L12 Al3Zr (Pm-3m) was studied in r²SCAN (remark: not checked against measurements), where its squared Drude plasma energy equals 46.4 eV². Within r²SCAN, CaCu5-type YCu5 (P6/mmm) (remark: not checked against measurements) is found to have a squared Drude plasma energy (along a) of 24.1 eV² and a squared Drude plasma energy (along c) of 62.3 eV². Ti3B4 (Immm) was studied in r²SCAN (remark: not checked against measurements), where its squared Drude plasma energy (along a) equals 27.3 eV², its squared Drude plasma energy (along b) equals 12.2 eV² and its squared Drude plasma energy (along c) equals 10.2 eV². Within RPBE, Ti2AlN (P6_3/mmc) (remark: not checked against measurements) is found to have a squared Drude plasma energy (along a) of 14.8 eV² and a squared Drude plasma energy (along c) of 10.9 eV². Within r2SCAN+SOC, orthorhombic PdSi (remark: not checked against measurements) is found to have a squared Drude plasma energy (along a) of 37.1 eV², a squared Drude plasma energy (along b) of 27.2 eV² and a squared Drude plasma energy (along c) of 24.2 eV². MgNiGe (Pnma) was studied in GGA-PBEsol (remark: not checked against measurements), where its squared Drude plasma energy (along a) equals 12.8 eV², its squared Drude plasma energy (along b) equals 30.4 eV² and its squared Drude plasma energy (along c) equals 19.6 eV². ScCo2Si2 (I4/mmm) was studied in RPBE (remark: not checked against measurements), where its squared Drude plasma energy (along a) equals 10.6 eV² and its squared Drude plasma energy (along c) equals 22.2 eV². Within RPBE, MoPt (Pmma) (remark: not checked against measurements) is found to have a squared Drude plasma energy (along a) of 26.0 eV², a squared Drude plasma energy (along b) of 35.2 eV² and a squared Drude plasma energy (along c) of 12.1 eV². Within GGA-PBEsol, NiAs-type NiBi (P6_3/mmc) (remark: not checked against measurements) is found to have a squared Drude plasma energy (along a) of 46.1 eV² and a squared Drude plasma energy (along c) of 33.4 eV². HfRh3 (Pm-3m) was studied in RPBE (remark: not checked against measurements), where its squared Drude plasma energy equals 33.5 eV². rocksalt ZrN (Fm-3m) was studied in r2SCAN+SOC (remark: not checked against measurements), where its squared Drude plasma energy equals 78.8 eV². Re3N (P-6m2) was studied in r²SCAN (remark: not checked against measurements), where its squared Drude plasma energy (along a) equals 32.6 eV² and its squared Drude plasma energy (along c) equals 52.2 eV². NiAs-type CuSn (P63/mmc) was studied in r²SCAN (remark: not checked against measurements), where its squared Drude plasma energy (along a) equals 73.0 eV² and its squared Drude plasma energy (along c) equals 58.7 eV². Within r2SCAN+SOC, Heusler Pd2ScAl (Fm-3m) (remark: not checked against measurements; the lattice has imaginary phonons at 295 K in one or more functionals) is found to have a squared Drude plasma energy of 34.6 eV². Within GGA-PBEsol, LiIr (P-6m2) (remark: not checked against measurements) is found to have a squared Drude plasma energy (along a) of 75.5 eV² and a squared Drude plasma energy (along c) of 0.267 eV². Li2PtIn (F-43m) was studied in GGA-PBEsol (remark: not checked against measurements), where its squared Drude plasma energy equals 50.4 eV². B2 OsSi was studied in RPBE (remark: not checked against measurements), where its squared Drude plasma energy equals 38.4 eV². Within r2SCAN+SOC, Mo3B2 (P4/mbm) (remark: not checked against measurements) is found to have a squared Drude plasma energy (along a) of 36.2 eV² and a squared Drude plasma energy (along c) of 25.8 eV². YNi4Si (Cmmm) (with the a axis shorter than b) was studied in RPBE (remark: not checked against measurements), where its squared Drude plasma energy (along a) equals 13.3 eV², its squared Drude plasma energy (along b) equals 22.8 eV² and its squared Drude plasma energy (along c) equals 17.0 eV². ScRuSi (Pnma) was studied in r²SCAN (remark: not checked against measurements), where its squared Drude plasma energy (along a) equals 5.64 eV², its squared Drude plasma energy (along b) equals 16.3 eV² and its squared Drude plasma energy (along c) equals 11.1 eV². HfMo2 (Fd-3m) was studied in GGA-PBEsol (remark: not checked against measurements), where its squared Drude plasma energy equals 26.7 eV². Within GGA-PBEsol, LaNi2Si (R-3m) (remark: not checked against measurements) is found to have a squared Drude plasma energy (along a) of 31.2 eV² and a squared Drude plasma energy (along c) of 11.5 eV². D011 Al3Ni was studied in GGA-PBEsol (remark: not checked against measurements), where its squared Drude plasma energy (along a) equals 21.5 eV², its squared Drude plasma energy (along b) equals 29.6 eV² and its squared Drude plasma energy (along c) equals 22.3 eV². NiSi (Pmmn) (with the a axis shorter than b) was studied in RPBE (remark: not checked against measurements), where its squared Drude plasma energy (along a) equals 24.4 eV², its squared Drude plasma energy (along b) equals 22.7 eV² and its squared Drude plasma energy (along c) equals 28.7 eV².